Computed values

vdW-DF predicts that Hf1 O9 Sr3 Ti2 (space group #123) has a me* of 0.65 m_0.

DFT (LDA) predicts that β-SiC has a me* of 0.29 m_0. As measured, it has an electron mass of 0.31 m_e (zincblende).

DFT-PBEsol predicts that Cd2ZnSe3 (space group P3m1) has a me* of 0.06 m_0.

DFT-PBEsol gives La1 O6 Sb1 Sc2 (space group #155) (at 12 GPa) a me* of 0.39 m_0.